According to HSE06+D3, beta-Cs2SO4 has an ω_max(Γ) with LO-TO splitting of 1190 cm^-1. At the PBE+U level, tetragonal FeSb2O4 [P4_2/mbc] shows an ω_max(Γ) with LO-TO splitting of 684 cm^-1. At the HSEsol level, β-K2SO4 shows an ω_max(Γ) with LO-TO splitting of 1235 cm^-1. At the HSE06 level, brucite MgO2H2 [P-3m1] shows an ω_max(Γ) with LO-TO splitting of 3922 cm^-1.